Calculated properties

[r2SCAN] SrGa2Al2 in P4/nmm: unscreened plasma energy of free electrons = 4.32 eV, least unscreened plasma energy over polarisations = 1.79 eV, lowest plasmon = 12.99 eV, sunlight absorbed by an opaque piece = 40 %, daylight through a 10 nm film = 15 %, width of hyperbolic range = 0.08 eV
[r2SCAN] UMn2 in Fd-3m: unscreened plasma energy of free electrons = 3.04 eV, lowest plasmon = 10.69 eV, plasmonic quality −ε1/ε2 at 633 nm = 0.26, sunlight absorbed by an opaque piece = 36 %, daylight through a 10 nm film = 16 %, mean interband ε2 from 800 to 2500 nm = 57
[r2SCAN] TiRhPt2 in P4/mmm: unscreened plasma energy of free electrons = 4.59 eV, least unscreened plasma energy over polarisations = 4.47 eV, sunlight absorbed by an opaque piece = 38 %, daylight through a 10 nm film = 8 %, width of hyperbolic range = 0.00 eV, mean interband ε2 from 800 to 2500 nm = 31
[r2SCAN+rVV10] Y4SnGeTe2 in I-4m2: unscreened plasma energy of free electrons = 1.72 eV, least unscreened plasma energy over polarisations = 1.64 eV, lowest plasmon = 15.07 eV, sunlight absorbed by an opaque piece = 59 %, daylight through a 10 nm film = 38 %, width of hyperbolic range = 0.00 eV